Task: estimate the SevenNet-0 (machine-learned potential) result for PdNiGeSi (#25).
Answer: shear modulus (Hill average) 23.65 GPa, Young's modulus (Hill average) 67.93 GPa, highest zone-centre vibration of the computed cell 378.2 cm⁻¹, Poisson's ratio (Hill average) 0.436, longitudinal speed of sound in a polycrystal 5.109 km/s and transverse speed of sound in a polycrystal 1.722 km/s

Task: estimate the PBE+D3(BJ) result for a free-standing 2D crystal of SbGaSe2Te (parallel bilayer, Se-on-Se stacking) (remark: doubtful).
Answer: work function 4.19 eV

Task: estimate the HSE06 result for a free-standing 2D crystal of PbBi2Te4.
Answer: calculated band gap 1.45 eV

Q: What does PBEsol give for rock-salt AgCl (Fm-3m)?
A: The hole mass (harmonic mean over directions) is 0.630 m_e.

Task: estimate the LDA (VWN) result for MoWN2 (#156) (superlattice, 2/2 stacking).
Answer: calculated band gap 0.00 eV

Q: What does PBE give for InGaAlAs2Sb (#25) (superlattice, 1/1 stacking)?
A: The mean distance from In to its 4 nearest neighbours is 2.702 Å.

Q: What does r2SCAN give for beta-TeO3?
A: The mean electron effective mass is 0.50 m_e.

Task: estimate the PBE result for PdCd2Zn (#25).
Answer: density 9.179 g/cm³, mean distance to the nearest neighbour 2.819 Å, lattice constant a 3.093 Å, lattice constant b 4.603 Å, lattice constant c 5.039 Å and mean distance from Pd to its 12 nearest neighbours 2.928 Å

Task: estimate the LDA result for Sr2CuO2Br (#166).
Answer: formation energy -2.35 eV/atom

Task: estimate the PBE result for TaNb3N4 (#25).
Answer: lattice constant a 2.980 Å, lattice constant b 5.580 Å, lattice constant c 5.161 Å, density 9.979 g/cm³, mean distance to the nearest neighbour 2.209 Å and mean distance from N to its 6 nearest neighbours 2.215 Å

Task: estimate the PBE result for Ni3Sn2Bi2 (#8).
Answer: density of states within about 0.4 eV of the Fermi level 0.471 states/eV per atom

Task: estimate the MACE-MPA-0 (machine-learned potential) result for TaNbN2 (#25).
Answer: volume 10.9 Å³/atom